DFT results

Within r2SCAN+rVV10, B2 HoMg (110) covered by bcc Nb (110) is found to have a W_sep of 2.91 J m⁻², a shortest distance across the interface of 3.02 Å and a Φ(Nb) − Φ(HoMg) of 0.977 eV. the cubic Cu₃NbS₄ (110)/rhombohedral GeSb₂Te₄ (0001) heterointerface was studied in r2SCAN+rVV10 with HSE06 band edges, where its band offset VBM(Cu₃NbS₄) − VBM(GeSb₂Te₄) equals -0.577 eV and its band offset CBM(Cu₃NbS₄) − CBM(GeSb₂Te₄) equals 1.77 eV. Within r²SCAN, ZnBaS₂ [Pnma, orthorhombic] is found to have a theoretical smallest direct gap of 2.30 eV. 1L-arsenene/1L-In2Se3-tet was studied in HSE06 with r2SCAN's spin-orbit shift, where its theoretical energy gap of In₂Se₃-tet equals 1.50 eV and its theoretical energy gap of arsenene equals 2.12 eV.